First-principles data

[r2SCAN meta-GGA] FeCoAlB2 (Amm2): net magnetization = 0.43 μB/atom
[r2SCAN meta-GGA] orthorhombic Zr2TiPd3 (Cmmm): net magnetization = 0.21 μB/atom
[r2SCAN+U] rhombohedral RbCeIn2I6 (R3): net magnetization = 0.10 μB/atom
[r2SCAN+U] monoclinic VO2Te (C2/m): net magnetization = 0.59 μB/atom
[r2SCAN meta-GGA] cubic Ra2EuNbO6 (Fm-3m): net magnetization = 0.00 μB/atom
[r2SCAN+U] monoclinic FeInAlF6 (C2): net magnetization = 0.44 μB/atom
[r2SCAN meta-GGA] LaFeIrGe2 (I-4m2): net magnetization = 0.00 μB/atom
[r2SCAN meta-GGA] cubic RuSi64 (P-43m): net magnetization = 0.00 μB/atom
[r2SCAN meta-GGA] orthorhombic La14YMg (Amm2): net magnetization = 0.03 μB/atom
[r2SCAN+rVV10] triclinic C30H20Co2N6O8 (P-1): net magnetization = 0.00 μB/atom
[r2SCAN+U+rVV10] tetragonal Fr3CoCl5 (I4/mcm): net magnetization = 0.33 μB/atom
[r2SCAN meta-GGA] cubic ordered Zr0.75Ti0.25N (Pm-3m): net magnetization = 0.00 μB/atom
[r2SCAN meta-GGA] tetragonal LaCoSiN (P4/nmm): net magnetization = 0.00 μB/atom
[r2SCAN+rVV10] triclinic C16H20Co3N14O12 (P-1): net magnetization = 0.14 μB/atom
[r2SCAN meta-GGA] triclinic FeCo3 (P-1): net magnetization = 2.15 μB/atom
[r2SCAN meta-GGA] tetragonal Ti2CoRh (P4/mmm): net magnetization = 0.00 μB/atom